First-principles data

formula	symmetry	theory	result	experiment
rock-salt scandium nitride	Fm-3m, no. 225	r2SCAN+rVV10	formation enthalpy -2.26 eV per atom	formation enthalpy -1.47 eV/atom (298 K)
orthorhombic Al1 Na1 P2 S6	Fdd2, no. 43	HSE06	computed direct band gap 3.80 eV	-